Computed values

We ran RPBE on interstitial O at the asymmetric 53° (12 -10 -2 3)/(-4 -6 10 13) grain boundary in hcp Ru (site no. 30 of 161 in order of increasing energy from a machine-learning potential, 0.77 solutes per nm²) (remark: not checked against measurements) and found that its segregation energy from its most stable site in bulk Ru (negative if bound) is -1.65 eV.